With PBEsol, we obtain for Ti2TaNbCo2Al10 (space group I4/mmm) (remark: without LO-TO splitting) a maximum zone-center phonon frequency (no LO-TO splitting) of 411 cm⁻¹.
Calculations on Ga₄AlP₅ (space group I-4m2, tetragonal) with r2SCAN yield a photon energy at which the absorption coefficient reaches 10 μm⁻¹ of 3.114 eV, a reflectivity R(λ = 589 nm) of 29.04 %, an index of refraction at 589 nm of 3.338, an imaginary part of the refractive index at 589 nm of 0.006 and an imaginary part of the refractive index at 193 nm of 3.089.
With LDA, we obtain for W₂VSnTe₈ (space group P3m1, trigonal) a net magnetization of 0.04 μ_B/atom.
With PBEsol+D3, we obtain for CS2 (space group Pbcn) a calculated smallest direct gap of 3.298 eV.
Calculations on Cs₂PdF₃Br (space group Amm2, orthorhombic) (ε_biax = -0.75% in the (001) plane) with r2SCAN yield a calculated smallest direct gap of 1.917 eV.
Calculations on NbWMoSe6 (space group Cm) with r²SCAN+D3(BJ) yield a length of lattice vector a of 12.89 angstrom, a lattice parameter b of 3.363 angstrom, a c-axis lattice parameter of 10.07 angstrom, a volumetric mass density of 7.499 g/cm³, an avg. NN distance rNN of 2.534 angstrom and an angle between the a and c axes of the conventional cell of 120.8 °.
Calculations on LiGe₂ (space group R-3m, rhombohedral) with PET-MAD-S 1.6 (machine-learned potential) yield a mean atomic volume of 20.1 Å^3/atom.
With HSE06, we obtain for Hf₃CoNi₂Si₃ (space group P3m1, trigonal) (+4.5% [0001] uniaxial strain) a near-Fermi-level density of states (DOS, window half-width ≈ 0.2 eV) of 0.451 states/eV per atom.